Si: silicon with 3 C and 2 N added, structure 7a702a by PBEsol -> energy relative to the starting structure -0.74 eV